First-principles data

[SCAN] AgCu3 in C2/m, +2.4% biaxial strain in the (001) plane, other dimensions held: DOS within ~0.2 eV of E_F = 0.298 states/eV per atom, average Fermi velocity = 10.35 10⁵ m/s
[GGA-PBEsol] CuInSn in R-3m: DOS within ~0.2 eV of E_F = 0.421 states/eV per atom
[HSE06 hybrid DFT] Nb7V in P4/mmm, tetragonal: DOS within ~0.2 eV of E_F = 1.242 states/eV per atom
[DFT-LDA] ReCo2Ge in Fm-3m: DOS within ~0.2 eV of E_F = 1.973 states/eV per atom, average Fermi velocity = 1.627 10⁵ m/s, spin polarisation near the Fermi level = -33.76 %, highest spin moment of any atom = 0.644 μ_B
[mBEEF] VSiSe in P4/nmm, tetragonal: DOS within ~0.2 eV of E_F = 0.469 states/eV per atom
[r2SCAN meta-GGA] Y3Mg5 in I4/mmm, tetragonal: DOS within ~0.2 eV of E_F = 0.690 states/eV per atom
[mBEEF] Pd6Se in R-3m, rhombohedral: DOS within ~0.2 eV of E_F = 0.731 states/eV per atom
[BEEF-vdW] Ir3Hf in Pm-3m, cubic, at 2 GPa: DOS within ~0.2 eV of E_F = 0.739 states/eV per atom, average Fermi velocity = 4.732 10⁵ m/s, Voigt–Reuss–Hill shear modulus = 157.1 GPa, Young's modulus (Voigt–Reuss–Hill average) = 396.6 GPa, C11 = 414.7 GPa, C12 = 210.1 GPa
[vdW-DF-cx] Al6CuRu2 in C2/m, monoclinic, +2.4% uniaxial strain along [100], other dimensions held: DOS within ~0.2 eV of E_F = 0.223 states/eV per atom, total energy per atom referenced to zero strain = 6.763 meV atom⁻¹, uniaxial stress (tension positive) = 6.232 GPa
[GGA-PBEsol] Ba2Zn2GeSn in P-6m2, hexagonal, +3% uniaxial strain along [0001]: DOS within ~0.2 eV of E_F = 0.353 states/eV per atom, uniaxial stress (tension positive) = 1.728 GPa
[HSE06 hybrid DFT] Al3Y2Si2 in C2/m, monoclinic, -3.6% biaxial strain in the (100) plane: DOS within ~0.2 eV of E_F = 0.248 states/eV per atom
[AM05] NiCo2Si2 in R3m, rhombohedral: DOS within ~0.2 eV of E_F = 0.479 states/eV per atom
[r2SCAN meta-GGA] Ir2AgZn5 in I4/mmm: DOS within ~0.2 eV of E_F = 0.372 states/eV per atom
[r²SCAN+rVV10] TiV5Cr2 in I4/mmm (remark: doubtful: a missing or small moment may come from starting with too little spin, or none): DOS within ~0.2 eV of E_F = 1.482 states/eV per atom
[r²SCAN+D3(BJ)] ReHf2S3Se3 in Cm, monoclinic, +1% biaxial strain in the (001) plane, other dimensions held: DOS within ~0.2 eV of E_F = 0.165 states/eV per atom, total energy per atom referenced to zero strain = 1.488 meV atom⁻¹, average in-plane normal stress (+ tensile, − compressive) = 1.083 GPa
[GGA-PBEsol] La4PSe3 in I4/mmm, tetragonal, +1.5% biaxial strain in the (001) plane: DOS within ~0.2 eV of E_F = 0.515 states/eV per atom, total energy per atom referenced to zero strain = 7.642 meV atom⁻¹, average in-plane normal stress (+ tensile, − compressive) = 2.858 GPa
[DFT-LDA] Ag4CaP2 in Cmmm, orthorhombic: DOS within ~0.2 eV of E_F = 0.265 states/eV per atom
[optPBE-vdW] ZnCaSi in P6_3/mmc, hexagonal: DOS within ~0.2 eV of E_F = 0.236 states/eV per atom
[r2SCAN meta-GGA] NiMoNb2Ti2 in P4mm, tetragonal, +3% biaxial strain in the (110) plane: DOS within ~0.2 eV of E_F = 0.974 states/eV per atom, total energy per atom referenced to zero strain = 11.86 meV atom⁻¹, average in-plane normal stress (+ tensile, − compressive) = 4.046 GPa
[GGA-PBEsol] CaZn3In in I4mm: DOS within ~0.2 eV of E_F = 0.419 states/eV per atom
[r2SCAN meta-GGA] Sc5P4S in I4/mmm, tetragonal, at 3 GPa: DOS within ~0.2 eV of E_F = 0.187 states/eV per atom
[TM] Au3Cu4Si in P4/mmm, at 9 GPa: DOS within ~0.2 eV of E_F = 0.297 states/eV per atom
[GGA-PBEsol] TaNi6Si in P4/mmm: DOS within ~0.2 eV of E_F = 0.512 states/eV per atom
[GFN1-xTB (tight binding)] MoTiNbS6 in P3m1, trigonal (remark: doubtful: it relaxed to a cell whose proportions differ from the given one's by over 8%): DOS within ~0.2 eV of E_F = 0.701 states/eV per atom